{"compound": "α-zirconium nitride chloride", "method": "DFT-HSE06", "remark": "or more", "hole mass in HSE06, in the heaviest direction [mₑ]": 50}